First-principles data

rigid-ion Morse (force field) run on Mg8SnSi3O16 (No. 6) (remark: without LO-TO splitting) finished: highest zone-center phonon frequency = 896 cm⁻¹
HSE06 run on Zr3MnAl3Si2 (No. 189) (remark: without LO-TO splitting) finished: highest zone-center phonon frequency = 386 cm⁻¹
MACE-MPA-0+D3(BJ) (machine-learned potential) run on HgScAlSe2Te2 (No. 5) (remark: without LO-TO splitting) finished: highest zone-center phonon frequency = 307 cm⁻¹
PBEsol run on Sr2Y2O5 (No. 123) (remark: without LO-TO splitting) finished: highest zone-center phonon frequency = 707 cm⁻¹
PBEsol run on Ti2WAl (No. 123) (remark: without LO-TO splitting) finished: highest zone-center phonon frequency = 316 cm⁻¹
PET-MAD-S 1.6 (machine-learned potential) run on Zr2Au4Mg3 (P-3m1) (remark: without LO-TO splitting) finished: highest zone-center phonon frequency = 268 cm⁻¹
PET-OMat-S (machine-learned potential) run on Hf3V5Zn2 (No. 38) (remark: without LO-TO splitting) finished: highest zone-center phonon frequency = 265 cm⁻¹
PET-OMAD-S (machine-learned potential) run on ZnSc2SnN4 (No. 6) (remark: without LO-TO splitting) finished: highest zone-center phonon frequency = 657 cm⁻¹
MACE-MPA-0 (machine-learned potential) run on Cs2LiCrH6 (No. 164) (remark: without LO-TO splitting) finished: highest zone-center phonon frequency = 1436 cm⁻¹
HSE06+D3(BJ) run on C23H11F5O2S2 (P-1), at 2 GPa (remark: doubtful: the cell isn't fully relaxed; without LO-TO splitting) finished: highest zone-center phonon frequency = 3315 cm⁻¹
MACE-MPA-0 (machine-learned potential) run on Hf3Cr2In3 (No. 71) (remark: not the ground state; doubtful: it relaxed to a cell whose proportions differ from the given one's by over 8%; without LO-TO splitting) finished: highest zone-center phonon frequency = 226 cm⁻¹
MACE-MPA-0 (machine-learned potential) run on MgCdHg4S2Se4 (No. 1) (remark: without LO-TO splitting) finished: highest zone-center phonon frequency = 287 cm⁻¹
PET-OMAD-S (machine-learned potential) run on In2Al4P3Bi3 (No. 156) (remark: without LO-TO splitting) finished: highest zone-center phonon frequency = 413 cm⁻¹
SevenNet-0 (machine-learned potential) run on Mo4Ru3Co (I4/mmm) (remark: without LO-TO splitting) finished: highest zone-center phonon frequency = 202 cm⁻¹
HSE06 run on Al9Y3N2 (P-3m1) (remark: without LO-TO splitting) finished: highest zone-center phonon frequency = 725 cm⁻¹
PBEsol run on HfMo5 (No. 65) (remark: without LO-TO splitting) finished: highest zone-center phonon frequency = 265 cm⁻¹
MACE-MPA-0 (machine-learned potential) run on Al2PAs (P3m1) (remark: without LO-TO splitting) finished: highest zone-center phonon frequency = 407 cm⁻¹
PET-OMat-S (machine-learned potential) run on ZrNbMnFe (No. 216) (remark: without LO-TO splitting) finished: highest zone-center phonon frequency = 231 cm⁻¹
SevenNet-0 (machine-learned potential) run on Lu2ZnSi (No. 123) (remark: without LO-TO splitting) finished: highest zone-center phonon frequency = 201 cm⁻¹
PET-OMAD-S (machine-learned potential) run on CaZn2Bi2 (No. 164) (remark: without LO-TO splitting) finished: highest zone-center phonon frequency = 165 cm⁻¹
PET-MAD-S 1.6 (machine-learned potential) run on Hf5Al2N3 (No. 166) (remark: without LO-TO splitting) finished: highest zone-center phonon frequency = 546 cm⁻¹
PET-OMat-S (machine-learned potential) run on Ag3NbSe2Te2 (Fmm2) (remark: without LO-TO splitting) finished: highest zone-center phonon frequency = 312 cm⁻¹
PBEsol run on CaRhN (No. 131) (remark: without LO-TO splitting) finished: highest zone-center phonon frequency = 852 cm⁻¹
HISS run on Ba2IrHgN (No. 123) (remark: without LO-TO splitting) finished: highest zone-center phonon frequency = 801 cm⁻¹
LDA run on RhPtAl2 (P4/mmm) (remark: without LO-TO splitting) finished: highest zone-center phonon frequency = 330 cm⁻¹
HISS run on HfPdAgAl (No. 216) (remark: without LO-TO splitting) finished: highest zone-center phonon frequency = 228 cm⁻¹
PET-OMAD-S (machine-learned potential) run on CdGaSbTe (No. 160) (remark: without LO-TO splitting) finished: highest zone-center phonon frequency = 204 cm⁻¹
PET-OMAD-S (machine-learned potential) run on Ba2Sc2S5 (No. 46) (remark: without LO-TO splitting) finished: highest zone-center phonon frequency = 393 cm⁻¹
MACE-MPA-0 (machine-learned potential) run on Pb7Se3Te4 (No. 160) (remark: without LO-TO splitting) finished: highest zone-center phonon frequency = 164 cm⁻¹
SevenNet-l3i5 (machine-learned potential) run on BaAuGa (No. 62) (remark: doubtful: it relaxed to a cell whose proportions differ from the given one's by over 8%; without LO-TO splitting) finished: highest zone-center phonon frequency = 106 cm⁻¹
PET-OMat-S (machine-learned potential) run on ReNi2Pd2Cu3 (No. 99) (remark: without LO-TO splitting) finished: highest zone-center phonon frequency = 250 cm⁻¹
HSE06 run on HfCu2Zn (No. 123) (remark: without LO-TO splitting) finished: highest zone-center phonon frequency = 174 cm⁻¹